According to r²SCAN, Co6RhPt (space group #123) has a bulk elastic modulus of 211 GPa.